DFT results

phosphosilicate glass (PSG) with P:Si = 1:8 (Si32P4O74 model), one NO molecule, lowest-energy interstitial site of one cell, centre 2.73 Å from the nearest pristine host atom, shortest contact with the host N···O 2.63 Å by rev-vdW-DF2 on r2SCAN+rVV10 geometries (remark: not checked against measurements; the glass is a bond-switching model; the search can miss sites where the gas takes an electron or reacts) -> solution energy (from the free gas, negative if bound) -0.24 eV
Si–Ti pair (neutral atoms, isolated), energies in the center-of-mass system, collision at zero impact parameter, lowest state found by scalar-relativistic LDA (remark: not checked against measurements) -> distance of closest approach (at 1000 eV) 0.4361 Å, distance of closest approach (at 3000 eV) 0.2833 Å
Ir(111), with a quarter layer of O in fcc hollows (2×2), Cl atom (in Cl4Ta; bonded to Ta, and to Ir of the surface; Cl-Ta 2.56 Å, Cl-surface Ir 2.40 Å; one of 2 alike) of reacted TaCl5 (split into Cl4Ta (on Ir and O) and Cl (on Ir)), coverage 0.98 per nm² by PBEsol ΔSCF on r2SCAN+rVV10 geometries (remark: its lab check passed, but had no case like this; other products may be lower) -> core-level Cl 2p3/2 binding energy (from the Fermi level, calibrated to one measured line) 198.17 eV
alpha-aluminum(III) oxide, palladium replacing aluminum by DD-RSH-CAM (remark: less sure for a partly filled d or f shell; the host's gap may be too wide) -> transition level above valence band (+1/0) 3.76 eV, transition level below conduction band (+1/0) 6.22 eV, transition level above valence band (0/-1) 4.31 eV, transition level below conduction band (0/-1) 5.67 eV, transition level above valence band (-1/-2) 7.02 eV, transition level below conduction band (-1/-2) 2.96 eV
dissociative ionization channel e⁻ + GaH3(C2H4)(g) → GaH3⁺(g, loosely bound fragments) + C2H4(g) + 2 e⁻ by B2GP-PLYP-D3(BJ)//ωB97X-D3(BJ) (remark: not checked against measurements) -> thermochemical threshold energy at 0 K 10.48 eV
IGZO (ZnInGaO4) in #160, cobalt replacing indium, direction-averaged, ordered cell, neutral charge state by HSE06 (partly with r2SCAN force constants) + T-matrix and Boltzmann transport (remark: the same calculation in r2SCAN missed its lab check; the real, disordered material conducts heat much less well) -> lattice thermal conductivity at 300 K (1e17 defects/cm³) 25.4 W/(m K), lattice thermal conductivity at 300 K (1e18 defects/cm³) 25.4 W/(m K), lattice thermal conductivity at 300 K (1e19 defects/cm³) 25.2 W/(m K), lattice thermal conductivity at 300 K (1e20 defects/cm³) 23.7 W/(m K), lattice thermal conductivity at 300 K (1e21 defects/cm³) 17.1 W/(m K)
a-HfO2 with an OH site density of 6.7 sites/nm², tetrakis(dimethylamido)molybdenum adsorbed, A = 1.19 nm² per cell by rev-vdW-DF2//r2SCAN+rVV10 (remark: not checked against measurements; a structure isn't fully relaxed; one patch of a glass that a learned potential made) -> molecular adsorption energy (negative if bound) -0.99 eV
CoSi2-on-CoSi2(111) thermal ALD (Si termination, Co(iPr-dad)2 precursor, then SiH3Cl reactant), doses: 10 Pa for 2 s then 100 Pa for 10 s, with 5 s purges, iPr-dad: 1,4-diisopropyl-1,4-diazabutadiene by a mean-field microkinetic model on optB88-vdW//rev-vdW-DF2 (worse than guessing on published processes) (remark: this model missed its lab check; growth from the precursor alone may be false; the model has no sink for the precursor's carbon, so any that stays limits growth; no growth of CoSi2, with solid SiC favoured; that may be false, as this functional puts deposition too far uphill; not yet steady) -> net Co growth per cycle (100 °C) 0.00 atoms/nm², net Si growth per cycle (100 °C) 0.00 atoms/nm²
interstitial C near the interface of SiO2 on the polar faces of 4H-SiC, 0.9 Å from the C-face 4H-SiC (000-1) interface (interface 2) into the amorphous SiO2, (2 O + 1 Si) bonded at q = +1, (2 O + 2 Si) bonded at q = -2 by r2SCAN (remark: one site in one model; one charge is only metastable; includes a wider rearrangement of the stack; the defect moves or rebonds away from this site; its depth differs with its charge; the same calculation in HSE06 missed its lab check) -> transition level above valence band of 4H-SiC (0/-1) 2.94 eV
Si at the (20-21)[1-210] symmetric tilt grain boundary in hcp Ru, one solute atom per 0.72 nm² by PBEsol (remark: the same calculation in r2SCAN missed its lab check) -> segregation energy from a substitutional site in bulk Ru (negative if bound) (most stable site) -0.68 eV
gaseous YI2(OH), name: hydroxodiiodoyttrium by ωB97X-D3(BJ) -> Y-I distance (center to ligand) 2.790 Å, Y-O distance 1.977 Å, I-Y-I angle 123 degrees, I-Y-O angle 118 degrees
L12 ZrRh3 in #221 by RPBE (remark: not checked against measurements) -> ballistic conductance per area (across the (001) plane) 0.986 ×10¹⁵ S/m², ballistic conductance per area (across the (110) plane) 1.00 ×10¹⁵ S/m², ballistic conductance per area (across the (111) plane) 1.03 ×10¹⁵ S/m², ballistic conductance per area (mean over all planes) 1.01 ×10¹⁵ S/m²
Ru2Si in Pnma, free-standing 0.62 nm thick (001) film, 10 atomic layers, both faces Si-terminated and cut 0.24 Å above the next Ru layer by RPBE on rescaled r2SCAN geometries (remark: this method missed its lab check on elements' work functions) -> work function 4.36 eV
α-cristobalite SiO2(101) with 4.9 single silanols per nm², band of the Si-O stretch of OH bonded to Hf and Si (mixed with the motion of the slab's own bonds; one mode per cell) at the reacting site after the step O-HfCl3* + N2H4 → O-HfCl2(NHNH2)* + HCl (earlier: HfCl4 binds at O-H and loses Cl as HCl), 1.6 nm² cell by r2SCAN+rVV10 (remark: such values missed their lab check in r2SCAN+rVV10; the product may have lower forms) -> harmonic wavenumber 840 cm-1, harmonic wavenumber with D in place of H 851 cm-1
zinc monoxide (ZnO) in #186, B4 structure, fully relaxed (pure) shear in the (0001)[2-1-10] system by r2SCAN -> distance between the Zn-O neighbours that the load stretches most (at 0% shear strain) 1.973 Å, distance between the Zn-O neighbours that the load stretches most (at 1.4% shear strain) 1.974 Å, distance between the Zn-O neighbours that the load stretches most (at 3.5% shear strain) 1.974 Å, distance between the Zn-O neighbours that the load stretches most (at 7% shear strain) 1.975 Å, distance between the Zn-O neighbours that the load stretches most (at 10.5% shear strain) 1.977 Å, distance between the Zn-O neighbours that the load stretches most (at 14% shear strain) 1.980 Å
amorphous Ga2O3 (a-Ga2O3), O atom (neighbours Ga at 1.84 Å (which has 5 O), Ga at 1.85 Å (3 O), Ga at 1.90 Å (5 O); 2.99 Å from the defect) at interstitial H (charge -1; as H on metal; nearest metals Ga at 1.5 Å, Ga at 2.7 Å, Ga at 2.9 Å, Ga at 3.1 Å and Ga at 3.4 Å) by LAK on r2SCAN geometries (remark: such values missed their lab check; a learned potential made the glass; usually not the lowest form at this charge) -> quadrupole coupling C_Q of ¹⁷O 4.01 MHz, field-gradient asymmetry η 0.47